Simulation summary

Task: estimate the r²SCAN result for the (112̄0) surface plane of Cl₆NbRb (R3̄) (4.7-Å-thick slab).
Answer: ionization potential 7.78 eV

Task: estimate the HISS result for the (010) surface plane of Br₃CsIn (P1̄) (22.5-Å-thick slab).
Answer: ionization potential 6.72 eV

Task: estimate the rVV10 result for an ultrathin sheet of BrDyS (Pmmn) (1-layer-thick film).
Answer: ionization potential 6.48 eV

Task: estimate the HISS+SOC result for the (110) surface plane of As₂Ga₃Sb (Cmc2₁) (8.1-Å-thick slab).
Answer: ionization potential 5.50 eV